formula  space group  system  theory  result
TaVO₅  No. 6  external pressure of 9 GPa  DFT-LDA  a 3.647 angstrom; unit cell dimension b 3.510 angstrom; unit-cell edge length c 5.958 angstrom; ρ 6.794 g/cc; ⟨dNN⟩ 1.809 angstrom; minimum distance from O to its nearest neighbors 1.683 angstrom
Ba₂LaAg₃O₆  No. 123  (110) biaxial strain, ε = +4.5%  DFT (PBEsol)  a 4.116 angstrom; unit-cell edge length c 12.90 angstrom; ρ 6.349 g/cc; ⟨dNN⟩ 2.235 angstrom; minimum distance from Ba to its nearest neighbors 2.849 angstrom; distance from Ba to its farthest first-shell neighbor 3.090 angstrom
Al3P2As  P3m1  +0.8% biaxial strain in the (0001) plane  DFT (PBE)  a 3.977 angstrom; unit-cell edge length c 9.627 angstrom; ρ 2.743 g/cc; ⟨dNN⟩ 2.403 angstrom; minimum distance from As to its nearest neighbors 2.454 angstrom; distance from As to its farthest first-shell neighbor 2.477 angstrom
Hf₃S₂Se₃Te  No. 156  (0001) biaxial strain, ε = -1.2%  r²SCAN+D3(BJ)  a 3.687 angstrom; unit-cell edge length c 18.73 angstrom; ρ 7.262 g/cc; ⟨dNN⟩ 2.620 angstrom; minimum distance from S to its nearest neighbors 2.536 angstrom; distance from S to its farthest first-shell neighbor 2.540 angstrom